First-principles data

the third transition state in the aqueous cleavage of the Si-N bond of Si(NH2)3-N(CH3)SiH3 (a cluster model of SiCN) by water (helped by H3PO4), 3 further explicit waters, etchant at 1 mol/L, associative path; at this point: 2 H transfers | B3LYP-D4/C-PCM | Si-N distance (bond to the leaving group) 1.728 Å | magnitude of the imaginary frequency 974 cm-1
the first transition state in the aqueous cleavage of the Si-N bond of Si(NH2)2F-N(SiH3)2 (a cluster model of silicon nitride) by H3PO4, 3 further explicit waters, etchant at 1 mol/L, associative path; at this point: Si-O forms | B3LYP-D4/C-PCM | Si-N distance (bond to the leaving group) 1.709 Å | magnitude of the imaginary frequency 96 cm-1 | Si-O distance (forming bond) 2.416 Å | angle between the forming bond and the bond to the leaving group 87 degrees
second transition state in the aqueous cleavage of the Si-N bond of Si(OH)3-NHSiH3 (a cluster model of silicon nitride) by HF with H3O⁺, 3 further explicit waters, etchant at 1 mol/L, its parts already together, associative path; at this point: Si-N breaks | B3LYP-D4/C-PCM | Si-N distance (bond to the leaving group) 2.421 Å | magnitude of the imaginary frequency 152 cm-1
fourth transition state in the aqueous cleavage of the Si-N bond of Si(OH)2-NH in the ring Si(OH)2NH(SiH2NH)2 (a cluster model of silicon nitride) by water (helped by H3PO4), 3 further explicit waters, etchant at 1 mol/L, associative path; at this point: Si-N breaks | B3LYP-D4/C-PCM | Si-N distance (bond to the leaving group) 2.426 Å | magnitude of the imaginary frequency 161 cm-1
the third transition state in the aqueous cleavage of the Si-N bond of Si(NH2)3-N(CH3)SiH3 (a cluster model of SiCN) by HF, 3 further explicit waters, etchant at 1 mol/L, associative path; at this point: H transfer | B3LYP-D4/C-PCM | Si-N distance (bond to the leaving group) 2.091 Å | magnitude of the imaginary frequency 748 cm-1
second transition state in the aqueous cleavage of the Si-N bond of Si(NH2)2F-NHSiH3 (a cluster model of silicon nitride) by HO2⁻ (keeping its O-O bond), 3 further explicit waters, etchant at 1 mol/L, associative path; at this point: H transfer | B3LYP-D4/C-PCM | Si-N distance (bond to the leaving group) 1.944 Å | magnitude of the imaginary frequency 913 cm-1
fourth intermediate in the aqueous cleavage of the Si-N bond of Si(NH2)3-NH2 (a cluster model of silicon nitride) by water (helped by H2PO4⁻), 3 further explicit waters, etchant at 1 mol/L, associative path; at this point: adduct | B3LYP-D4/C-PCM | Si-N distance (bond to the leaving group) 1.791 Å
second intermediate in the aqueous cleavage of the Si-N bond of Si(NH2)2F-NHSiH3 (a cluster model of silicon nitride) by water, 3 further explicit waters, in pure water, associative path; at this point: adduct | B3LYP-D4/C-PCM | Si-N distance (bond to the leaving group) 1.734 Å | Si-O distance (new bond) 1.689 Å | angle between the new bond and the bond to the leaving group 119 degrees
fifth transition state in the aqueous cleavage of the Si-N bond of SiH(NH2)2-NHSiH3 (a cluster model of hydrogen-rich nitride or polysilazane) by acid hydrolysis with H3O⁺, 3 further explicit waters, etchant at 1 mol/L, associative path; at this point: 3 H transfers | B3LYP-D4/C-PCM | Si-N distance (bond to the leaving group) 1.849 Å | magnitude of the imaginary frequency 751 cm-1
fifth transition state in the aqueous cleavage of the Si-N bond of Si(NH2)2F-NHSiH3 (a cluster model of silicon nitride) by F⁻, 2 further explicit waters, etchant at 1 mol/L, associative path; at this point: Si-N breaks and H transfer | B3LYP-D4/C-PCM | Si-N distance (bond to the leaving group) 2.149 Å | magnitude of the imaginary frequency 997 cm-1
second intermediate in the aqueous cleavage of the Si-N bond of Si(NHSiH3)2F-NHSiH3 (a cluster model of silicon nitride) by HF with HCl, 3 further explicit waters, etchant at 1 mol/L, its parts already together, associative path; at this point: adduct | B3LYP-D4/C-PCM | Si-N distance (bond to the leaving group) 1.843 Å
third intermediate in the aqueous cleavage of the Si-N bond of Si(OSiH3)2(NH2)-NHSiH3 (a cluster model of silicon oxynitride) by HF, 3 further explicit waters, etchant at 1 mol/L, associative path; at this point: adduct | B3LYP-D4/C-PCM | Si-N distance (bond to the leaving group) 1.968 Å | Si-F distance (new bond) 1.715 Å | angle between the new bond and the bond to the leaving group 89 degrees
the third intermediate in the aqueous cleavage of the Si-N bond of Si(NH2)3-N(SiH3)2 (a cluster model of silicon nitride) by water (helped by NH3), 3 further explicit waters, etchant at 1 mol/L, associative path; at this point: adduct | B3LYP-D4/C-PCM | Si-N distance (bond to the leaving group) 1.868 Å | Si-O distance (new bond) 1.624 Å | angle between the new bond and the bond to the leaving group 95 degrees
second intermediate in the aqueous cleavage of the Si-N bond of Si(OSiH3)3-NHSiH3 (a cluster model of silicon oxynitride) by OH⁻, 3 further explicit waters, etchant at 1 mol/L, associative path; at this point: adduct | B3LYP-D4/C-PCM | Si-N distance (bond to the leaving group) 2.022 Å
sixth transition state in the aqueous cleavage of the Si-N bond of SiF3-NHSiH3 (a cluster model of silicon nitride) by NH2OH (by its O), 3 further explicit waters, etchant at 1 mol/L, associative path; at this point: Si-N breaks | B3LYP-D4/C-PCM | Si-N distance (bond to the leaving group) 3.357 Å | magnitude of the imaginary frequency 46 cm-1
gas-phase reaction Si(CH3)3(N(CH3)2) + cyclo[OSiH2OSiH2] → Si(CH3)3(OSiH2OSiH2N(CH3)2), second reactant: a molecular model of a siloxane ring of two Si; surface modeled: silica | ωB97X-D3(BJ) | Si-N distance (reacting bond in the first reactant) 1.74 Å | Si-N Mayer bond order (reacting bond in the first reactant) 1.07 | Hirshfeld charge on the Si in the first reactant 0.41 e | Si-O distance (reacting bond in the second reactant) 1.68 Å | Si-O Mayer bond order (reacting bond in the second reactant) 1.06 | Hirshfeld charge on the Si at the reaction site in the second reactant 0.5 e
the first transition state in the aqueous cleavage of the Si-N bond of Si(OSiH3)2(OH)-NHSiH3 (a cluster model of silicon oxynitride) by HF2⁻, 3 further explicit waters, etchant at 1 mol/L, associative path; at this point: Si-F forms | B3LYP-D4/C-PCM | Si-N distance (bond to the leaving group) 1.757 Å | magnitude of the imaginary frequency 118 cm-1 | Si-F distance (forming bond) 2.318 Å | angle between the forming bond and the bond to the leaving group 79 degrees
the fourth transition state in the aqueous cleavage of the Si-N bond of Si(NH2)F2-N(SiH3)2 (a cluster model of silicon nitride) by HF2⁻, 3 further explicit waters, etchant at 1 mol/L, associative path; at this point: H transfer | B3LYP-D4/C-PCM | Si-N distance (bond to the leaving group) 1.831 Å | magnitude of the imaginary frequency 459 cm-1
second transition state in the aqueous cleavage of the Si-N bond of Si(NHSiH3)3-NH2 (a cluster model of silicon nitride) by water (helped by acetic acid), 3 further explicit waters, etchant at 1 mol/L, associative path; at this point: H transfer | B3LYP-D4/C-PCM | Si-N distance (bond to the leaving group) 2.051 Å | magnitude of the imaginary frequency 690 cm-1
third transition state in the aqueous cleavage of the Si-N bond of Si(NHSiH3)(OSiH3)(OH)-NHSiH3 (a cluster model of silicon oxynitride) by water (helped by H3PO4), 3 further explicit waters, etchant at 1 mol/L, associative path; at this point: Si-N breaks | B3LYP-D4/C-PCM | Si-N distance (bond to the leaving group) 2.373 Å | magnitude of the imaginary frequency 97 cm-1
the first transition state in the aqueous cleavage of the Si-N bond of Si(NH2)3-NHBH2 (a cluster model of SiBN) by HF2⁻, 3 further explicit waters, etchant at 1 mol/L, associative path; at this point: Si-F forms | B3LYP-D4/C-PCM | Si-N distance (bond to the leaving group) 1.760 Å | magnitude of the imaginary frequency 126 cm-1 | Si-F distance (forming bond) 2.463 Å | angle between the forming bond and the bond to the leaving group 175 degrees
first transition state in the aqueous cleavage of the Si-N bond of Si(CH3)3-NHSiH3 (a cluster model of SiCN) by acid hydrolysis with H3O⁺, 3 further explicit waters, etchant at 1 mol/L, associative path; at this point: Si-O forms | B3LYP-D4/C-PCM | Si-N distance (bond to the leaving group) 1.960 Å | magnitude of the imaginary frequency 59 cm-1 | Si-O distance (forming bond) 2.529 Å | angle between the forming bond and the bond to the leaving group 178 degrees
third intermediate in the aqueous cleavage of the Si-N bond of Si(NH2)2(OH)-NHSiH3 (a cluster model of silicon nitride) by water, 3 further explicit waters, in pure water, associative path; at this point: adduct | B3LYP-D4/C-PCM | Si-N distance (bond to the leaving group) 1.991 Å
transition state of the gas-phase reaction Si(CH3)3(N(CH3)2) + Si(OH)(CH3)(OSiH3)2 → Si(CH3)(OSiH3)2(OSi(CH3)3) + HN(CH3)2, singlet path; second reactant: a molecular model of a silanol beside a methyl; surface modeled: a low-k organosilicate | ωB97X-D3(BJ) | Si-N distance (breaking bond) 1.90 Å | Si-N Mayer bond order (breaking bond) 0.76 | H-O distance (breaking bond) 1.61 Å | H-O Mayer bond order (breaking bond) 0.14 | Si-O distance (forming bond) 2.31 Å | Si-O Mayer bond order (forming bond) 0.28